Calculated properties

We ran r2SCAN on r2SCAN+rVV10 geometries on a surface N atom (bonded to 5 Ti, and to Mo of the adsorbate; level with the adsorbate-free surface's top heavy atom) beside intact adsorbed MoOCl4 on clean TiN(100) (coverage = 0.86/nm2) (remark: partly dissociated, with a bond stretched by over 18%; may be in another magnetic state) and found that its initial-state Bader charge of N (no core hole) is -1.78 e.
When a bismuth dopant on a gallium site in gallium mononitride (q = +2) is calculated with GGA-PBEsol (remark: from a small supercell, whose images affect the defect strongly), the on-site spring constant k_min of bismuth in the most compliant direction is 25.0 eV/Å², the middle eigenvalue of the on-site force-constant matrix of Bi is 27.0 eV/Å² and the Bi self-force constant along the stiffest principal axis is 27.0 eV/Å².
We ran HSE06 on an O vacancy with added H near the interface of monoclinic HfO2(001) on amorphous SiO2 (within monoclinic HfO2, 0.5 Å away from interface no. 2) (remark: one site in one model) and found that its integrated spin density in charge state 0 is 1 μ_B, its shortest bond distance from the H atom, to a neighbouring Hf, charge state 0 is 1.999 angstrom, its IAO partial charge on H (charge state 0) is -0.36 e and its largest Hirshfeld atomic magnetic moment, on Si, in charge state 0 is 0.61 μ_B.
We ran ωB97M-V//ωB97X-D3(BJ) on gaseous RuH(iPr-amd)(CO) (name: carbonyl(N,N'-diisopropylacetamidinato)hydridoruthenium) (remark: not checked against measurements) and found that its adiabatic electron affinity (AEA) is 1.44 eV.
When a Zn atom (with a share of the trapped electrons; neighbours O at 1.98, 2.04 and 2.05 Å; nearest metal Ga at 2.44 Å; 3.76 Å from the defect) at interstitial H (charge -1; as a hydroxyl; nearest metals Zn at 2.4 Å, In at 2.7 Å, In at 3.1 Å, Ga at 3.1 Å and Ga at 3.2 Å) in amorphous In-Ga-Zn oxide (In:Ga:Zn = 4:1:1) is calculated with r²SCAN (remark: not checked against measurements; a learned potential made the glass; it may ionize in a larger cell; metals trap two of the electrons, and in HSE06 such forms are almost never as stable as charge +1; includes a lasting rearrangement of the glass; without the cell's charged background, about 0.2 eV higher per unit of positive charge; with the core hole its sign may differ), the ΔE_B(Zn 1s, initial state) with respect to the pristine-film Zn average is 0.49 eV and the change in the atom's initial-state Zn 1s binding energy on introducing the defect is 0.69 eV.
When Ni migration by the vacancy mechanism in ZrSi2 (Cmcm) (on Si's site, paired with a vacancy of Si, axes c < a < b) is calculated with r²SCAN (remark: not checked against measurements; activation energies built on it missed their lab check), the migration energy along [001] is 1.17 eV, the in-plane (010) migration barrier, upper bound is 1.32 eV, the upper-bound activation energy for migration in three dimensions is 2.05 eV and the maximum saddle-point energy of the dopant-moving jumps, with the lowest dopant–vacancy pair as zero is 1.17 eV.
When Pt migration by the vacancy mechanism in TaB2 (P6/mmm) (on Ta's site, paired with a vacancy of Ta) is calculated with PBEsol on r2SCAN geometries (remark: not checked against measurements; activation energies built on it missed their lab check), the E_m in the (001) plane is 5.32 eV, the upper-bound activation energy for migration in three dimensions is 7.95 eV and the maximum saddle-point energy of the dopant-moving jumps, with the lowest dopant–vacancy pair as zero is 5.32 eV.
We ran r2SCAN+rVV10 on SF6 adsorbed on a bare Si0.5Ge0.5(100) slab, p(2×2), dimers buckled (intact molecule, surface coverage 0.82 nm^-2) (remark: this method missed its lab check; one random arrangement of the alloy; at best metastable, as a reacted form is lower in r2SCAN+rVV10) and found that its binding energy to the surface (negative if bound) is -0.27 eV.